Calculated properties

HSE06 on r²SCAN geometries predicts that the O atom (of those within 4 Å) whose 1s level changes most at an O vacancy holding one H (charge -1; with two electrons trapped on metals) in amorphous phase of In-Ga-Zn-O with 2:1:1 cation stoichiometry (remark: such values missed their lab check; a learned potential made the glass; most sites may ionize in a larger cell; some sites aren't minima in HSE06; some sites include a lasting rearrangement of the glass; most sites are probably less stable than at charge +1) has an average absolute ¹⁷O quadrupole coupling constant C_Q for 34 sites of 4.17 MHz, a smallest absolute ¹⁷O NQCC (C_Q) of 34 oxygen sites of 1.17 MHz, a maximum absolute nuclear quadrupole coupling constant C_Q of oxygen-17 among 34 sites of 6.36 MHz, a standard deviation (1σ) of the magnitude of the ¹⁷O quadrupolar coupling constant C_Q over 34 sites of 1.35 MHz, a site-averaged magnitude of C_Q for ¹⁷O coordinated to 2 In and 1 Ga (6 sites) of 5.13 MHz and a site-averaged magnitude of C_Q for ¹⁷O coordinated to 2 In and 1 Zn (3 sites) of 4.96 MHz.

DD-PBE0 on HSE06 geometries predicts that a Mg–W defect pair (Mg_Zn–W_In) in InGaZnO4 (P2/m) (Ga and Zn ordered in rows, charge +2, spin 1/2, on the In site with 6 O at a mean 2.19 Å, about C1 symmetry, nucleus: W with 6 O at 1.92 to 2.04 Å, part of the defect and with the most spin) (remark: sensitive to the k-mesh) has a net unpaired spin inside the atomic Voronoi polyhedron of 0.761 electrons.

GGA-PBEsol gives the band of the Si-N stretch of NH bonded to Hf and Si (mixed with the twist of NH2 bonded to Hf and Si; one mode per cell) at the reacting site after the step N-H* + N-Hf(NH2)3* → (N)2Hf(NH2)2* + NH3 (earlier: HfCl4 binds at N-H and loses Cl as HCl, then NH3 replaces the grafted group's Cl with NH2, releasing HCl (three times)) on β-Si3N4(0001) with 6.0 NH2/nm² and 6.0 NH/nm² (supercell cross-section 1.5 nm²) (remark: not checked against measurements; the product may have lower forms) a surface-normal component of the infrared intensity per cell of 34 km/mol.

rev-vdW-DF2 on r²SCAN+rVV10 geometries predicts that one B atom on free-standing monolayer h-BN with a four-atom hole (one B and its three neighbours) (at its landing spot on the sheet) (remark: bonds of the sheet break open) has a total spin magnetic moment of 1 Bohr magnetons.

r²SCAN+rVV10 gives the band of the bend of CH bonded to two C and Ru (mixed with the C-C stretch of CH bonded to two C and Ru; the 4th highest in wavenumber of 6 such; 2 modes per cell) at the reacting site before the step O-Ru(C5H5)(CO)2* + H2O → O-Ru(OH)(CO)2* + CpH (earlier: RuCpEt(CO)2 binds at O-H and loses Et as C2H6) on α-cristobalite SiO2(101) with 4.9 single silanols per nm² (1.6 nm² cell) (remark: such values missed their lab check in r2SCAN+rVV10) an intensity-weighted mean harmonic frequency of 1029 1/cm and a harmonic wavenumber with deuterium substituted for hydrogen of 787 1/cm.

PBEsol on HSE06 geometries gives a Be–Be defect pair (Be_B–Be_B) in h-BN (P6_3/mmc) (at the measured lattice, charge 0, spin 1, about C1 symmetry, nucleus: B with 3 N at 1.40 to 1.47 Å, 3.13 Å from the atom with the most spin) a ¹¹B Fermi contact term A_iso of -7.08 MHz, a dipolar hyperfine coupling T of ¹¹B (A∥ = a_iso + 2T) of -1.14 MHz, a boron-11 quadrupole coupling constant (QCC) of 3.50 MHz and a net unpaired spin inside the atomic Voronoi polyhedron of -0.001 electrons.

HSE06 gives Mg-site Os in B1 MgO (defect charge +3, electron spin 3/2, local symmetry close to Oh) a net spin magnetization summed over all Mg sites of 0.03 electrons, a net spin magnetization summed over all O sites of 0.90 electrons and a net spin magnetization summed over all Os sites of 2.07 electrons.

transition-state theory on r²SCAN+rVV10 gives a single P adatom on Au(111) (remark: this method missed its lab check on barriers) a hop frequency per pathway in the easiest direction at 25 °C of 1e+06 s⁻¹, a hop frequency per pathway in the easiest direction at 100 °C of 2.4e+07 s⁻¹, a hop frequency per pathway in the easiest direction at 250 °C of 8.5e+08 s⁻¹ and a hop frequency per pathway in the easiest direction at 400 °C of 6.1e+09 s⁻¹.

ωB97M-V/SMD//B3LYP-D4 predicts that the third transition state (TS3) in the aqueous cleavage of the Si-Si bond of SiHF2-SiH3, a cluster model of silicon, by NH2O⁻ (3 further explicit waters, etchant at 1 mol/L, associative path; at this point: H transfer) has a Wiberg bond order between the central Si and the leaving Si of 0.81, a charge of the central Si in Knizia's intrinsic atomic orbital scheme of 1.33 e and an IAO charge on the leaving Si of 0.18 e.

optB88-vdW//rev-vdW-DF2 predicts that the reaction Ru(chd)(CO)3* → Ru(cyclo[CH2CHCHCHCHCH])(CO)3* + H* on Al-terminated RuAl(100) precovered with 6.2 CH3 per nm² (1.61 nm² cell, chd: 1,3-cyclohexadiene) (remark: the same calculation in rev-vdW-DF2 missed its lab check on clean surfaces' barriers; the barrier may be too high, as the path starts above the reactants' lowest state) has a barrier height from the adsorbed reactant to the transition state of 2.43 eV and an energy of the activated complex relative to the reactant in the gas phase of 1.54 eV.

HSE06 gives a F–Hf defect pair (F_O–Hf_Y) in bixbyite Y2O3 (charge -2, spin 1, on the Y site with 6 O at a mean 2.28 Å, about C1 symmetry, nucleus: Y with 6 O at 2.24 to 2.39 Å, 3.79 Å from the atom with the most spin) (remark: hardly checked against measurements for such a metal; the orbital term is left out, and may be large; the isotropic part lacks core polarization) a ⁸⁹Y Fermi contact coupling a_iso of -11.1 MHz and a ⁸⁹Y dipolar hyperfine coupling constant T (A∥ = A_iso + 2T) of -1.50 MHz.

r²SCAN predicts that substitutional Co on the Al sublattice at the Σ11 (113)[1-10] symmetric tilt boundary in L12 Al3Sc (segregant areal density 1.81 nm^-2) (remark: the solute's site lies off the boundary plane; the functionals differ on the solute's moment) has a local magnetic moment on the Co solute of 1.59 Bohr magnetons.

PBEsol ΔSCF on r²SCAN+rVV10 geometries gives a Cl atom (in Cl3Si; bonded to Si, and to Ga of the surface) of reacted SiCl4 (split into Cl3Si (on Ga and N) and Cl (on Ga)) on GaN(10-10) (clean surface) (surface coverage 1.01 nm⁻²) (remark: its lab check passed, but had no case like this; other products may be lower) a Cl 2p3/2 core ionization energy (relative to the vacuum level of the surface with no adsorbate, calibrated using one experimental peak) of 205.39 eV.

r²SCAN+rVV10 gives I/TiN(100) with 1.4 I atoms nm⁻² adsorbed on the originally clean surface (0.71 nm^2 surface supercell) a mean Bader charge of added I bonded to 1 Ti of -0.64 e and a d_I-Ti (avg.), added I bound to 1 Ti of 2.768 Å.

r²SCAN+rVV10 predicts that OH-covered m-ZrO2(001) with 7.5 nm⁻² bridge-bonded OH, after one-for-one F-for-OH exchange of 5.6 OH nm⁻² (1.07 nm^2 surface supercell) has a VBM of the upper half of the slab vs. vacuum of -7.96 eV and a conduction band minimum of the slab's upper half relative to vacuum of -3.53 eV.

r²SCAN-D4//ωB97X-D3(BJ) gives the gas-phase dissociative electron attachment e⁻ + MnCp(CO)(NH3) → Mn(CO)(NH3) + Cp⁻ (remark: not checked against measurements; a ground state's spin is unsure) a thermodynamic energy threshold E_thr at 0 K of 1.94 eV.